r²SCAN gives triclinic Fe3Al3Ge2 (P-1) a theoretical density of 6.02 g/cm³, a ΔE vs. competing phases of 153 meV atom⁻¹, a cohesive energy per atom of 4.10 eV atom⁻¹ and an electronic DOS g(EF) of 0.36 per eV per atom. r²SCAN predicts that hexagonal GaTi4N3H2 (P6_3/mmc) (nonmagnetic calculation) has a theoretical density of 5.50 g/cm³, a cohesive energy per atom of 5.25 eV atom⁻¹ and an electronic DOS g(EF) of 0.292 per eV per atom. r²SCAN predicts that hexagonal FeNb4Se8 (P6_3/mmc) has a theoretical density of 6.49 g/cm³, a ΔE vs. competing phases of -10 meV atom⁻¹, a cohesive energy per atom of 4.85 eV atom⁻¹ and an electronic DOS g(EF) of 0.41 per eV per atom. r²SCAN gives monoclinic NiPdGe2 (P2_1/m) a theoretical density of 8.74 g/cm³, a ΔE vs. competing phases of 16 meV atom⁻¹, a cohesive energy per atom of 4.45 eV atom⁻¹ and an electronic DOS g(EF) of 0.35 per eV per atom. r²SCAN gives orthorhombic KTaB2O6 (Pmn2_1) a theoretical density of 4.16 g/cm³, a ΔE vs. competing phases of 13 meV atom⁻¹ and a cohesive energy per atom of 6.59 eV atom⁻¹. r²SCAN+U gives BaVSi3O9 (Cc) a theoretical density of 3.73 g/cm³. r²SCAN predicts that orthorhombic ZnInAsTe (Pmn2_1) has a theoretical density of 5.57 g/cm³, a ΔE vs. competing phases of 8 meV atom⁻¹ and a cohesive energy per atom of 2.72 eV atom⁻¹. r²SCAN predicts that Cs2LiTbCl6 (Fm-3m) has a theoretical density of 3.69 g/cm³ and a ΔE vs. competing phases of -19 meV atom⁻¹. r²SCAN predicts that cubic LiCaSb (F-43m) has a theoretical density of 3.77 g/cm³, a ΔE vs. competing phases of 175 meV atom⁻¹ and a cohesive energy per atom of 3.00 eV atom⁻¹. r²SCAN gives CaSn4Te5 (R-3m) a theoretical density of 5.86 g/cm³, a ΔE vs. competing phases of 22 meV atom⁻¹ and a cohesive energy per atom of 3.21 eV atom⁻¹. In experiments on HfSe2 (P-3m1), the density is 7.46 g/cm³. vdW-DF-cx gives 1T-hafnium(IV) selenide a theoretical density of 7.64 g/cm³ and a ΔE vs. competing phases of -147 meV atom⁻¹. r²SCAN predicts that Fe4Co8Ga3Si (Pm-3m) has a theoretical density of 8.58 g/cm³, a ΔE vs. competing phases of -3 meV atom⁻¹, a cohesive energy per atom of 4.66 eV atom⁻¹ and an electronic DOS g(EF) of 0.22 per eV per atom. r²SCAN gives cubic Mo24GaSi7 (Im-3) a theoretical density of 9.11 g/cm³, a ΔE vs. competing phases of -2 meV atom⁻¹, a cohesive energy per atom of 5.65 eV atom⁻¹ and an electronic DOS g(EF) of 0.45 per eV per atom. r²SCAN+rVV10 predicts that monoclinic Zn3Al2Se6 (C2) has a theoretical density of 4.69 g/cm³, a ΔE vs. competing phases of 16 meV atom⁻¹ and a cohesive energy per atom of 3.52 eV atom⁻¹. r²SCAN+rVV10 gives tetragonal AgCuCdSnSe4 (I-4) a theoretical density of 5.78 g/cm³, a ΔE vs. competing phases of 24 meV atom⁻¹ and a cohesive energy per atom of 3.26 eV atom⁻¹. r²SCAN+rVV10 predicts that monoclinic MoSb7As24Te48 (Cm) has a theoretical density of 5.92 g/cm³, a ΔE vs. competing phases of 34 meV atom⁻¹ and a cohesive energy per atom of 2.75 eV atom⁻¹.